Computed values

* tetragonal Y₂MnPd₉ [P4/mmm]: DFT (r2SCAN) volume 16.4 Å³ per atom
* tetragonal MoFeNi₂ [I4/mmm]: DFT (r2SCAN) volume 12.0 Å³ per atom
* cubic ordered Sr₀.₈₇₅Ca₀.₁₂₅ [Fm3̄m]: DFT (r2SCAN) volume 55.3 Å³ per atom
* tetragonal Zr₂Ti₂GeSi [P4mm]: DFT (r2SCAN) volume 18.0 Å³ per atom
* monoclinic ZrTiRh₂Bi₂ [Pm]: DFT (r2SCAN) volume 21.1 Å³ per atom
* orthorhombic SrAuIn₄ [Cmcm]: DFT (r2SCAN) volume 25.6 Å³ per atom
* triclinic In₆IrCl₁₀ [P1̄]: r²SCAN+rVV10 volume 27.6 Å³ per atom
* orthorhombic FrEuZnTe₃ [Cmcm]: r²SCAN+rVV10 volume 37.7 Å³ per atom